First-principles data

HISS predicts that TaPd2Ni in I4/mmm has a calculated band gap Eg of 0.00 eV.
DFT-PBEsol predicts that tetragonal SrSnO3 in I4/mcm (+3% biaxial strain in the (001) plane, other dimensions held) has an electron effective mass m* of 0.28 mₑ.
HSE12s predicts that Ba3Sr3Pb2SbGe3 in C2 (-2% isotropic strain within the (010) plane) has a mean density of states in a window of roughly ±0.4 eV centred on EF of 0.443 states/eV per atom.
DFT-PBEsol predicts that AuVO3 in R-3 has a lowest Γ-point phonon frequency excluding acoustic modes (imaginary reported as negative) of 57.91 cm^-1, a strong-absorption onset (α = 10 μm⁻¹) of 1.230 eV, a reflectance (589 nm) of 43.97 %, a refractive index at 589 nm of 3.619, a 589 nm extinction coefficient of 2.122 and a refractive index at 193 nm of 1.915.
DFT-PBEsol gives Zn2HgSe2Te in Cm a formation enthalpy of -0.43 eV atom⁻¹.
SevenNet-l3i5 (machine-learned potential) predicts that BaCoSn3 in I4mm has a lowest Γ-point phonon frequency excluding acoustic modes (imaginary reported as negative) of 61.31 cm^-1.
DFT-r2SCAN gives CuPt-ordered InGaAs2 in R3m a mean atomic volume of 25.6 Å^3/atom.
RPA@r²SCAN gives MgSnO2 in I4mm (remark: doubtful: it includes the strain energy of another functional's geometry) a formation enthalpy of -2.05 eV atom⁻¹.
DFT-PBEsol predicts that Ca2Au3P in R-3m has a calculated density of 9.853 g/cm3, a mean NN distance of 2.897 angstrom, a lattice parameter along the a axis of 5.531 angstrom, a length of lattice vector c of 13.40 angstrom and a mean Au-site bond distance (CN = 12) of 2.993 angstrom.
MACE-MPA-0 (machine-learned potential) predicts that ordered Cd2Ge0.5Si0.5O4 in P2/m has a formation enthalpy of -1.61 eV atom⁻¹.
GW (G0W0 from r²SCAN) predicts that Ga4BPAs4 in Imm2 (+2% biaxial strain parallel to (100), zero out-of-plane strain) has a calculated minimum vertical band gap of 0.897 eV.
DFT-PBEsol predicts that CaScAl4 in Pmma has a mean atomic volume of 19.2 Å^3/atom.
DFT-r2SCAN predicts that BaYb2NiO5 in Immm (remark: 4f moments left out) has a largest local magnetic moment (spin contribution) of 1.640 μ_B.
DFT-PBEsol gives ordered MgSe0.125Te0.875 in Pmm2 an isotropic aggregate VS of 1.789 km s⁻¹ and a θD from elastic constants of 188.0 K.
PBEsol+D3(BJ) predicts that Mg3Cu4Ga in I4/mmm (remark: doubtful: it includes the strain energy of another functional's geometry) has a formation enthalpy of -0.12 eV atom⁻¹.
rSCAN predicts that Mg2KAlTe4 in I-42m has a calculated minimum vertical band gap of 2.309 eV.
PET-OMAD-S (machine-learned potential) gives Ga2Mg5Bi in I4/mmm (+1.6% isotropic strain within the (001) plane) a mean atomic volume of 21.8 Å^3/atom.
DFT-HSE06 gives TiCr5Tl2 in P-4m2 a mean density of states in a window of roughly ±0.2 eV centred on EF of 0.404 states/eV per atom.
DFT-r2SCAN predicts that ordered SnSe0.8Te0.2 in Immm has a formation enthalpy of -0.37 eV atom⁻¹.
PET-OMat-S (machine-learned potential) gives SiSbTe3 in P1 (remark: doubtful: it includes the strain energy of another functional's geometry) an energy relative to the Cm ordering with 33% unlike pairs of -0.887 meV atom⁻¹.
DFT-PBEsol predicts that KHg4Bi3 in P4/mmm has a mean density of states in a window of roughly ±0.2 eV centred on EF of 0.427 states/eV per atom.
DFT (LDA) gives Pt2Si in P-62m (+4.5% shear strain between [1-100] and [0001]) a mean density of states in a window of roughly ±0.2 eV centred on EF of 0.214 states/eV per atom.
r²SCAN+D3(BJ) gives SbSe2 in P-3m1 a formation enthalpy of -0.19 eV atom⁻¹.
SevenNet-0 (machine-learned potential) gives C4H6Te4 in P21/c (remark: doubtful: it includes the strain energy of another functional's geometry) a formation enthalpy of 0.15 eV atom⁻¹.